Simulation summary

| Compound | Space group | Case | Theory | Remark | Result |
|---|---|---|---|---|---|
| Cd$_2$Ba$_2$As$_3$ | C2/m | - | r²SCAN+rVV10 | - | rms vibrational amplitude of As in the a direction at 298 K 0.097 Å; rms displacement of As along the b axis at 298 K 0.101 Å; square root of the c-axis mean-square displacement (MSD) of As at 298 K 0.094 Å |
| TiCu$_2$Rb$_2$S$_4$ | P4$_2$/mcm | - | r2SCAN | - | gravimetric heat capacity at constant volume (298 K) 0.435 J/(g K) |
| V$_3$SrO$_7$ | Pnma | - | r²SCAN+U | - | single-axis rms displacement u$_{rms}$ (Sr, 298 K) 0.101 Å; single-axis rms displacement u$_{rms}$ (V, 298 K) 0.083 Å; single-axis rms displacement u$_{rms}$ (O, 298 K) 0.108 Å |
| NiPt$_2$Ge | Fmmm | - | r2SCAN | - | platinum phonon band centre 110 cm⁻¹; nickel phonon band centre 175 cm⁻¹; germanium phonon band centre 162 cm⁻¹ |
| ScRbO$_2$ | R$\bar{3}$m | - | r2SCAN | - | gravimetric heat capacity at constant volume (298 K) 0.515 J/(g K) |
| BeCdS$_2$ | Pmc2$_1$ | at T = 600 K | r2SCAN | - | phononic part of the thermal conductivity for heat flow along the crystallographic a axis 6.0 W/m-K; κ$_L$,b 4.0 W/m-K; lattice thermal conductivity along the c axis 4.3 W/m-K |
| PtIn6Ga2O8 | Fm-3m | electrons | r²SCAN with spin–orbit coupling | The undoped crystal's own electrons and holes change the coefficient by 10 μV/K or more up to 10¹⁸ per cm³ at 900 K, and the second set's often at heavier doping and lower temperature too. Those values hang on the gap, and on giving electrons and holes the same relaxation time. r2SCAN usually makes a gap too narrow. HSE06 gives these bands a gap of 1.47 eV | S (900 K, doping 1e+18 cm⁻³) -366 μV/K; S (900 K, doping 1e+19 cm⁻³) -205 μV/K; S (900 K, doping 1e+20 cm⁻³) -76 μV/K |
| SmK$_2$P$_2$S$_7$ | C2 | at T = 300 K | r²SCAN+rVV10 | - | κ$_{lat}$ 0.58 W/m-K; isotopically pure κ$_{ph}$ 0.58 W/m-K; κ$_{lat}$ (grain size 100 nm) 0.51 W/m-K; lattice contribution to the thermal diffusivity 0.42 mm²/s; ρc_v 1.39 MJ/(m³ K); anharmonic phonon line width in % of frequency (heat-capacity-weighted average) 5.5 |
| Y2(SO4)3 | R-3c | holes | r²SCAN with spin–orbit coupling | The holes are so heavy that they may hop rather than move in bands, which the calculation assumes | maximum PF/τ at room temperature 7.2 ×10¹⁰ W/(m K² s); maximum PF/τ at 600 K 8.3 ×10¹⁰ W/(m K² s); maximum PF/τ at 900 K 8.1 ×10¹⁰ W/(m K² s) |
| huntite-type TbAl$_3$B$_4$O$_{12}$ | - | - | r2SCAN | - | single-axis rms displacement u$_{rms}$ (Tb, 0 K) 0.032 Å; single-axis rms displacement u$_{rms}$ (Al, 0 K) 0.042 Å; single-axis rms displacement u$_{rms}$ (B, 0 K) 0.049 Å; single-axis rms displacement u$_{rms}$ (O, 0 K) 0.052 Å |
| GaPtCa$_2$O$_6$ | P2$_1$/c | at T = 600 K | r2SCAN | metallic, and in good metals electrons carry most of the heat; the lattice part leaves out scattering by electrons, so may be too high | κ$_L$ along a in a single 100 nm grain 2.5 W/m-K; grain-interior phonon thermal conductivity parallel to b at 100 nm grain size 2.6 W/m-K; phonon thermal conductivity in the c direction inside one 100 nm grain 2.7 W/m-K |
| BaLaMgSbO6 | F-43m | holes | HSE06 with spin–orbit coupling | - | S (600 K, doping 1e+18 cm⁻³) 801 μV/K; S (600 K, doping 1e+19 cm⁻³) 602 μV/K; S (600 K, doping 1e+20 cm⁻³) 404 μV/K; S (600 K, doping 1e+21 cm⁻³) 210 μV/K |
| Sr2TiO(PO4)2 | Cc | at 300 K | r2SCAN | - | κ$_{lat}$ 2.1 W/m-K; isotopically pure κ$_{ph}$ 2.1 W/m-K; κ$_{lat}$ (grain size 100 nm) 1.9 W/m-K; lattice contribution to the thermal diffusivity 0.90 mm²/s; ρc_v 2.34 MJ/(m³ K); anharmonic phonon line width in % of frequency (heat-capacity-weighted average) 2.9 |
| WV$_2$O$_8$ | Cm | - | r²SCAN with spin–orbit coupling | - | intrinsic conductivity normalised by the relaxation time τ at 900 K 0.00056 ×10¹⁸ per Ω m s |
| ZnIn2Te3Se | P1 | - | r2SCAN | - | RI for light linearly polarised in the direction θ = 50° (from z), φ = −134° (from x) 2.817; RI for light linearly polarised in the direction θ = 43° (from z), φ = 19° (from x) 2.914; RI for light linearly polarised in the direction θ = 76° (from z), φ = 124° (from x) 2.936 |
| rhombohedral DyOF | - | at T = 600 K | r2SCAN | - | frequency below which phonons contribute 50% of κ$_L$ 71 cm⁻¹; frequency below which phonons contribute 90% of κ$_L$ 208 cm⁻¹ |